Computed values

- monoclinic Ga$_{6}$GdO$_{36}$ScY$_{16}$ (Cm): r2SCAN volume 13.2 Å³ per atom